Computed values

Task: estimate the LC-ωPBE-D3(BJ)/SMD//B3LYP-D4 result for the In-As bond-breaking step in wet etching of InAs (modeled by the In(OH)2(H2O)-AsH2 cluster) by liquid water (no further explicit waters, etchant at 1 mol/L, hydrolysis) (remark: this method missed its lab check; the change with temperature is unreliable; the metal has fewer neighbors than in many solids, so may react far more easily than its film; the metal may hold too few waters; ωB97M-V's barriers on metals are below measured ones).
Answer: log10 of the Eyring rate per bond in s⁻¹ (80 °C, in pure water) -2.9 and log10 of the Eyring rate per bond in s⁻¹ (160 °C, in pure water) -0.9

Q: What does ωB97M-V/C-PCM//B3LYP-D4 give for Si–Cl bond scission by OH⁻(aq) in the Si(SiH3)3–Cl cluster representing a halogen-etched Si surface (4 further explicit waters, etchant at 1 mol/L, associative path) (remark: this method missed its lab check; the change with temperature is unreliable; rough, as its top isn't a saddle)?
A: The log10 of the Eyring rate per bond in s⁻¹ (80 °C, 1 mol/L of etchant) is 6.9.

Q: What does DLPNO-CCSD(T)/CBS//B3LYP-D4 plus ωB97M-V/SMD solvation give for the GeH2(SiH3)-H + ClO⁻ reaction (Ge-H oxidation in water, cluster model of SiGe) (3 further explicit waters, etchant at 1 mol/L, one-step oxidation) (remark: this method missed its lab check; the change with temperature is unreliable; B3LYP-D4 and ωB97M-V disagree, so the saddle may be misplaced; only the oxidant's O transfer was searched, and its Cl transfer may be much faster; ωB97M-V's barriers for Ge and SiGe are far above those from measured etch rates)?
A: The log10 of the Eyring rate per bond in s⁻¹ (80 °C, 1 mol/L of etchant) is -6.4.

Q: What does ωB97M-V/C-PCM//B3LYP-D4 give for the aqueous Al–Sb oxidation reaction between H2O2 and the Al(OH)2(H2O)–SbH2 molecular cluster model of AlSb (3 further explicit waters, etchant at 1 mol/L, multistep oxidation) (remark: this method missed its lab check; the change with temperature is unreliable; the metal has fewer neighbors than in many solids, so may react far more easily than its film; the metal may hold too few waters; ωB97M-V's barriers on metals are below measured ones)?
A: The log10 of the Eyring rate per bond in s⁻¹ (80 °C, 1 mol/L of etchant) is 6.9.